{"compound": "hcp Ru(0001) / L12 Ni3Si(111) junction", "system": "listed from the bottom up, matched at 13:4 surface cells, strained by up to 0.2%, each crystal's close-packed rows turned from the last one's by 14°", "method": "PBEsol + Landauer transport", "remark": "the same calculation in r2SCAN missed its lab check on sharp joins of pure metals; an idealized interface", "specific resistance [fΩ m²]": 3.96, "mean electron reflection probability (incident from the lower Ru) [%]": 89.9, "mean electron reflection probability (incident from the upper Ni3Si) [%]": 43.1, "Landauer conductance per area [×10¹⁵ S/m²]": 0.1681}
{"compound": "asymmetric 51.7° grain boundary (6 -8 5)/(2 0 -1) (Σ25) in CsCl-type NiAl", "method": "LAK + Landauer transport", "remark": "the same calculation in r2SCAN missed its lab check on pure metals' clean boundaries; may depend on the cell's size; a form of nearly equal energy has another resistance", "specific resistance [fΩ m²]": 0.727, "mean electron reflection probability (incident from the (6 -8 5) grain) [%]": 44.4, "mean electron reflection probability (incident from the (2 0 -1) grain) [%]": 41.5, "Landauer conductance per area [×10¹⁵ S/m²]": 0.5911}
{"compound": "twin boundary in MoP (WC-type, twin plane (415̄4))", "method": "LAK + Landauer transport", "remark": "the same calculation in r2SCAN missed its lab check on pure metals' clean boundaries", "specific resistance [fΩ m²]": 1.73, "mean electron reflection probability [%]": 53.2, "Landauer conductance per area [×10¹⁵ S/m²]": 0.3082}
{"compound": "Σ9 (111)/(-1-15)[1-10] asymmetric tilt grain boundary in fluorite NiSi2", "method": "LAK + Landauer transport", "remark": "the same calculation in r2SCAN missed its lab check on pure metals' clean boundaries; a lower structure may exist", "specific resistance [fΩ m²]": 6.04, "mean electron reflection probability (incident from the (111) grain) [%]": 77.1, "mean electron reflection probability (incident from the (-1-15) grain) [%]": 75.1, "Landauer conductance per area [×10¹⁵ S/m²]": 0.1260}